Simulation summary

At the PET-MAD-S 1.6 (machine-learned potential) level, Hg3SSe2 in Cc, no. 9 shows an arithmetic mean of the Voigt and Reuss shear moduli of 12.84 GPa, a polycrystalline Young's modulus (Hill) of 35.42 GPa, a polycrystalline Poisson's ratio ν (Hill average) of 0.380, a polycrystalline longitudinal sound velocity of 2.933 km/s, a polycrystalline transverse sound velocity of 1.292 km/s and a Debye characteristic temperature from elastic data of 142.2 K. At the PBEsol level, AlGa3Sb3As in Pm, no. 6 shows an arithmetic mean of the Voigt and Reuss shear moduli of 31.71 GPa, a polycrystalline Young's modulus (Hill) of 79.83 GPa, a highest Γ-point phonon frequency of the simulation cell of 331.1 cm^-1, a polycrystalline Poisson's ratio ν (Hill average) of 0.259, an empirically estimated Vickers hardness of 4.788 GPa and a polycrystalline longitudinal sound velocity of 4.338 km/s. According to PET-OMat-S (machine-learned potential), ZrAuIn in P63mc, no. 186 has an arithmetic mean of the Voigt and Reuss shear moduli of 40.64 GPa, a polycrystalline Young's modulus (Hill) of 106.3 GPa, an elastic constant C11 of 178.1 GPa, an elastic constant C12 of 81.67 GPa, an elastic constant C13 of 71.50 GPa and an elastic constant C33 of 89.03 GPa. At the EAM (force field) level, ZrPt6Al in P4/mmm, no. 123 shows an arithmetic mean of the Voigt and Reuss shear moduli of 29.26 GPa, a polycrystalline Young's modulus (Hill) of 83.41 GPa, an elastic constant C11 of 209.8 GPa, an elastic constant C12 of 176.6 GPa, an elastic constant C13 of 171.4 GPa and an elastic constant C33 of 219.8 GPa. At the PBEsol level, NaNbTe2 in P-6m2, no. 187 shows an arithmetic mean of the Voigt and Reuss shear moduli of 23.14 GPa, a polycrystalline Young's modulus (Hill) of 60.11 GPa, an elastic constant C11 of 100.5 GPa, an elastic constant C12 of 26.52 GPa and an elastic constant C13 of 27.15 GPa. According to LDA, Ta3NbCo4Ge4 in P-43m, no. 215 has an arithmetic mean of the Voigt and Reuss shear moduli of 114.2 GPa, a polycrystalline Young's modulus (Hill) of 291.4 GPa, a highest Γ-point phonon frequency of the simulation cell of 324.4 cm^-1, a mixing enthalpy with respect to F-43m NbCoGe and F-43m TaCoGe of -0.298 meV per atom, a polycrystalline Poisson's ratio ν (Hill average) of 0.276 and a polycrystalline longitudinal sound velocity of 5.795 km/s. According to MACE-MPA-0 (machine-learned potential), NaRhSe2 in R-3m has an arithmetic mean of the Voigt and Reuss shear moduli of 20.90 GPa, a polycrystalline Young's modulus (Hill) of 53.83 GPa, an elastic constant C11 of 102.8 GPa, an elastic constant C12 of 41.09 GPa, an elastic constant C13 of 24.29 GPa and an elastic constant C33 of 41.78 GPa. At the PET-OMat-S (machine-learned potential) level, Li2SnGeTe4 in Fmm2, no. 42 shows an arithmetic mean of the Voigt and Reuss shear moduli of 8.85 GPa, a polycrystalline Young's modulus (Hill) of 22.58 GPa, a polycrystalline Poisson's ratio ν (Hill average) of 0.276, a polycrystalline longitudinal sound velocity of 2.482 km/s, a polycrystalline transverse sound velocity of 1.382 km/s and a Debye characteristic temperature from elastic data of 144.2 K. At the SevenNet-0 (machine-learned potential) level, SrPtH4 in Immm, no. 71 shows an arithmetic mean of the Voigt and Reuss shear moduli of 6.63 GPa, a polycrystalline Young's modulus (Hill) of 18.73 GPa, a polycrystalline Poisson's ratio ν (Hill average) of 0.413, a polycrystalline longitudinal sound velocity of 2.740 km/s, a polycrystalline transverse sound velocity of 1.056 km/s and a Debye characteristic temperature from elastic data of 150.3 K. According to PET-OMat-S (machine-learned potential), Al2NP in P3m1, no. 156 has an arithmetic mean of the Voigt and Reuss shear moduli of 60.00 GPa, a polycrystalline Young's modulus (Hill) of 152.9 GPa, an elastic constant C11 of 183.4 GPa, an elastic constant C12 of 62.19 GPa, an elastic constant C13 of 72.54 GPa and an elastic constant C33 of 246.2 GPa. According to PET-OMAD-S (machine-learned potential), ScWN3 in P21/m, no. 11 has an arithmetic mean of the Voigt and Reuss shear moduli of 52.63 GPa, a polycrystalline Young's modulus (Hill) of 133.0 GPa, a polycrystalline Poisson's ratio ν (Hill average) of 0.264, a polycrystalline longitudinal sound velocity of 4.940 km/s, a polycrystalline transverse sound velocity of 2.798 km/s and a Debye characteristic temperature from elastic data of 390.2 K. At the PET-MAD-S 1.6 (machine-learned potential) level, Zr3VIn2C2 in P3m1 shows an arithmetic mean of the Voigt and Reuss shear moduli of 73.95 GPa, a polycrystalline Young's modulus (Hill) of 179.0 GPa, an elastic constant C11 of 218.0 GPa, an elastic constant C12 of 53.72 GPa, an elastic constant C13 of 51.75 GPa and an elastic constant C33 of 180.0 GPa. At the PBEsol level, K2Mg2SbP in P4mm, no. 99 (1:1 superlattice) shows an arithmetic mean of the Voigt and Reuss shear moduli of 18.04 GPa, a polycrystalline Young's modulus (Hill) of 44.30 GPa, a highest Γ-point phonon frequency of the simulation cell of 301.6 cm^-1, a polycrystalline Poisson's ratio ν (Hill average) of 0.228, a polycrystalline longitudinal sound velocity of 4.295 km/s and a polycrystalline transverse sound velocity of 2.550 km/s. At the HSE06 level, RbVOCl4 in C2, no. 5 shows an arithmetic mean of the Voigt and Reuss shear moduli of 2.98 GPa, a polycrystalline Young's modulus (Hill) of 7.66 GPa, a highest Γ-point phonon frequency of the simulation cell of 1114 cm^-1, a polycrystalline Poisson's ratio ν (Hill average) of 0.287, a polycrystalline longitudinal sound velocity of 2.005 km/s and a polycrystalline transverse sound velocity of 1.097 km/s. At the PET-MAD-S 1.6 (machine-learned potential) level, Ti8CuRuRh2 in I4/mmm, no. 139 shows an arithmetic mean of the Voigt and Reuss shear moduli of 65.14 GPa, a polycrystalline Young's modulus (Hill) of 168.6 GPa, an elastic constant C11 of 231.1 GPa, an elastic constant C12 of 94.16 GPa, an elastic constant C13 of 102.0 GPa and an elastic constant C33 of 179.4 GPa. According to MACE-MPA-0 (machine-learned potential), HgMg2ZnSeTe3 in Amm2, no. 38 has an arithmetic mean of the Voigt and Reuss shear moduli of 14.70 GPa, a polycrystalline Young's modulus (Hill) of 39.00 GPa, a highest Γ-point phonon frequency of the simulation cell of 252.9 cm^-1, a mixing enthalpy with respect to Amm2 HgZn3SeTe3 and Amm2 HgMg3SeTe3 of 26.40 meV per atom, a polycrystalline Poisson's ratio ν (Hill average) of 0.326 and a polycrystalline longitudinal sound velocity of 3.375 km/s. According to PET-OMAD-S (machine-learned potential), MgAs2 in I4122, no. 98 has an arithmetic mean of the Voigt and Reuss shear moduli of 14.56 GPa, a polycrystalline Young's modulus (Hill) of 38.68 GPa, an elastic constant C11 of 41.75 GPa, an elastic constant C12 of 33.37 GPa, an elastic constant C13 of 30.78 GPa and an elastic constant C33 of 71.82 GPa. According to PBEsol, Ge4Se2STe in Cmmm, no. 65 has an arithmetic mean of the Voigt and Reuss shear moduli of 47.65 GPa, a polycrystalline Young's modulus (Hill) of 114.7 GPa, a polycrystalline Poisson's ratio ν (Hill average) of 0.203, a polycrystalline longitudinal sound velocity of 4.707 km/s, a polycrystalline transverse sound velocity of 2.872 km/s and a Debye characteristic temperature from elastic data of 337.8 K. According to PET-OMAD-S (machine-learned potential), Sr4SeTe3 in Cmmm, no. 65 has an arithmetic mean of the Voigt and Reuss shear moduli of 22.31 GPa, a polycrystalline Young's modulus (Hill) of 56.03 GPa, a polycrystalline Poisson's ratio ν (Hill average) of 0.256, a polycrystalline longitudinal sound velocity of 3.723 km/s, a polycrystalline transverse sound velocity of 2.133 km/s and a Debye characteristic temperature from elastic data of 217.0 K. At the PET-MAD-S 1.6 (machine-learned potential) level, SrZnPt2Sn in I-4m2 shows an arithmetic mean of the Voigt and Reuss shear moduli of 27.38 GPa, a polycrystalline Young's modulus (Hill) of 74.80 GPa, an elastic constant C11 of 118.4 GPa, an elastic constant C12 of 66.57 GPa, an elastic constant C13 of 84.98 GPa and an elastic constant C33 of 140.5 GPa. At the PET-MAD-S 1.6 (machine-learned potential) level, Ca2AgAuP2 in C2/m, no. 12 shows an arithmetic mean of the Voigt and Reuss shear moduli of 37.68 GPa, a polycrystalline Young's modulus (Hill) of 95.40 GPa, a highest Γ-point phonon frequency of the simulation cell of 310.3 cm^-1, a mixing enthalpy with respect to P63/mmc CaAuP and P63/mmc CaAgP of 4.069 meV per atom, a polycrystalline Poisson's ratio ν (Hill average) of 0.266 and a polycrystalline longitudinal sound velocity of 4.462 km/s. At the B3LYP level, AlInGa4P4Sb2 in C2, no. 5 shows an arithmetic mean of the Voigt and Reuss shear moduli of 41.88 GPa, a polycrystalline Young's modulus (Hill) of 102.5 GPa, a highest Γ-point phonon frequency of the simulation cell of 387.2 cm^-1, a polycrystalline Poisson's ratio ν (Hill average) of 0.224, an empirically estimated Vickers hardness of 6.323 GPa and a polycrystalline longitudinal sound velocity of 5.181 km/s. According to PBEsol, In2Ga2AsSb3 in Pm has an arithmetic mean of the Voigt and Reuss shear moduli of 24.51 GPa, a polycrystalline Young's modulus (Hill) of 63.03 GPa, a polycrystalline Poisson's ratio ν (Hill average) of 0.286, an empirically estimated Vickers hardness of 3.701 GPa, a polycrystalline longitudinal sound velocity of 3.811 km/s and a polycrystalline transverse sound velocity of 2.087 km/s. At the PET-MAD-S 1.6 (machine-learned potential) level, Sc2ZrZn in P4/mmm shows an arithmetic mean of the Voigt and Reuss shear moduli of 34.87 GPa, a polycrystalline Young's modulus (Hill) of 88.83 GPa, an elastic constant C11 of 109.1 GPa, an elastic constant C12 of 43.14 GPa, an elastic constant C13 of 48.94 GPa and an elastic constant C33 of 89.59 GPa.